DFT results

| Formula | Space group | System | Method | Result |
|---|---|---|---|---|
| SrSc$_2$PbO$_6$ | #123 | at 9 GPa | PBEsol | DOS within ~0.2 eV of E$_F$ 0.967 states/eV per atom |
| ordered In$_{0.5}$Ga$_{0.5}$Se | - | 2D form | rev-vdW-DF2 | m$_h$* (harmonic average over directions) 3.248 mₑ |
| SrMnSbF | P4/nmm | +3% uniaxial strain along [001] | RPBE | theoretical E$_g$ 0.35 eV |
| Mg$_3$SeTe$_2$ | #156 | -0.5% biaxial strain in the (0001) plane | HSE06@PBE | theoretical E$_g$ 2.65 eV |
| ordered Hg$_{0.5}$Zn$_{0.5}$Se | #186 | on the lattice of HgZnS2 | HSE06 | theoretical lowest direct band-gap energy E$_{dir}$ 0.792 eV |
| ordered AlP$_{0.5}$As$_{0.5}$ | #115 | on the lattice of Ga2PAs | HSE06 | theoretical E$_g$ 2.12 eV |
| PdInSn$_2$ | #164 | +2.4% biaxial strain in the (10-10) plane, other dimensions held | PET-OMat-S (machine-learned potential) | strain energy 9.820 meV per atom; average in-plane stress (tensile positive) 2.396 GPa |
| TiNbRu2 | P4/mmm | +2% biaxial strain in the (001) plane, other dimensions held | revTPSS | DOS within ~0.2 eV of E$_F$ 0.891 states/eV per atom; Fermi-surface average of v$_F$ 3.380 10⁵ m/s |